Simulation summary

| Formula | Space group | System | Functional | Remark | Result |
|---|---|---|---|---|---|
| HfZrO4 | Pc, no. 7 | Sr_Hf–V_O, polar orthorhombic phase, Hf and Zr in alternate (001) planes, charge -1, spin 1/2, on the O site with 2 Hf and 1 Zr at a mean 2.11 Å, about C1 symmetry, nucleus: O with 2 Hf at 2.03 to 2.23 Å and 1 Zr at 2.15 Å, 4.03 Å from the atom with the most spin | PBEsol on HSE06 geometries | - | ¹⁷O hyperfine coupling (Axx + Ayy + Azz)/3 -6.06 MHz; uniaxial hyperfine constant b of the oxygen-17 nucleus (A∥ = a + 2b) -1.60 MHz; CQ(¹⁷O) 1.43 MHz; Voronoi spin population of the atom 0.033 electrons |
| A-type La2O3 | - | point defect Cu_La, charge +2, spin 1, about C1 symmetry, nucleus: O with 5 La at 2.67 to 2.78 Å and 2 O at 2.95 to 2.98 Å, with the most spin, mean of 2 alike | HSE06 | a lower, rearranged state exists | ¹⁷O hyperfine coupling (Axx + Ayy + Azz)/3 -19.9 MHz; uniaxial hyperfine constant b of the oxygen-17 nucleus (A∥ = a + 2b) -63.7 MHz; CQ(¹⁷O) -16.1 MHz; EFG asymmetry parameter η 0.02; Voronoi spin population of the atom 0.897 electrons; PAW-sphere s spin population of the atom 0.012 electrons |
| alpha-Al2O3 | R-3c | Pt on Al's site, charge 0, spin 1/2, about C1 symmetry, nucleus: O with 3 Al at 1.80 to 1.92 Å and 1 Pt at 2.14 Å, 2.14 Å from the atom with the most spin | DD-PBE0 on HSE06 geometries | - | ¹⁷O hyperfine coupling (Axx + Ayy + Azz)/3 -103 MHz; uniaxial hyperfine constant b of the oxygen-17 nucleus (A∥ = a + 2b) -24.2 MHz; CQ(¹⁷O) 2.58 MHz; Voronoi spin population of the atom 0.138 electrons |
| α-quartz SiO2 | P3221 | Zr on Si's site next to interstitial Cu, charge +2, spin 1/2, about C1 symmetry, nucleus: O with 1 Si at 1.65 Å, 1 Zr at 2.03 Å and 1 Cu at 2.05 Å, 2.05 Å from the atom with the most spin | HSE06 | - | ¹⁷O hyperfine coupling (Axx + Ayy + Azz)/3 -37.1 MHz; uniaxial hyperfine constant b of the oxygen-17 nucleus (A∥ = a + 2b) -11.2 MHz; CQ(¹⁷O) 3.63 MHz; EFG asymmetry parameter η 0.81; Voronoi spin population of the atom 0.059 electrons; PAW-sphere s spin population of the atom 0.005 electrons |